Simulation summary

Within ωB97X-D3(BJ), the transition state of the gas-phase abstraction MoHCp(CO)3 + Cl → MoCp(CO)3 + HCl (S = 1/2 pathway) is found to have a r(Mo–H) for the bond being broken of 1.76 angstrom, a Mo-H Mayer bond order (breaking bond) of 0.57, a forming Cl–H bond length of 1.89 angstrom and a Mayer bond order of the forming Cl-H bond of 0.18. Within ωB97X-D3(BJ), the gas-phase insertion MoH2(EtCp)2 + SiH2 → MoH(EtCp)2(SiH3) is found to have a Mo···H separation in the product after cleavage of this bond of 3.40 angstrom, a Mayer bond order of the broken Mo-H bond in the product of 0.03, a length of the newly formed Mo–Si bond in the product of 2.48 angstrom, a MBO of the newly formed Mo–Si bond in the product of 0.90, a length of the newly formed Si–H bond in the product of 1.50 angstrom and a MBO of the newly formed Si–H bond in the product of 0.92. the transition state of the gas-phase abstraction MoH2Cp2 + F → MoHCp2 + HF (S = 1/2 pathway) was studied in ωB97X-D3(BJ), where its r(Mo–H) for the bond being broken equals 1.68 angstrom, its Mo-H Mayer bond order (breaking bond) equals 0.67, its forming F–H bond length equals 1.60 angstrom and its Mayer bond order of the forming F-H bond equals 0.15.